With LDA, we obtain for V14PdIr (No. 221) (remark: doubtful: it includes the strain energy of another functional's geometry) a ΔH_mix relative to V7Ir (Im-3m) and V7Pd (Im-3m) of -3.082 meV per atom.